Calculated properties

Compound	System	Theory	Remark	¹⁷O C_Q [MHz]
amorphous InGaZnO4 (cooled at 3 K/ps)	O atom (bonded to 1 In, 1 Ga and 2 Zn; 3.79 Å from the defect) at an O vacancy (charge +2; the missing O was bonded to 1 In, 1 Ga and 2 Zn; nearest metals Zn at 2.1 Å, Zn at 2.3 Å, In at 2.5 Å, Zn at 3.0 Å and Ga at 3.1 Å)	HSE06 on r²SCAN geometries	such values missed their lab check; a learned potential made the glass; includes a lasting rearrangement of the glass	3.49